LDA run on Ti4B2PSe (P-6m2) finished: volume = 13.1 A^3/atom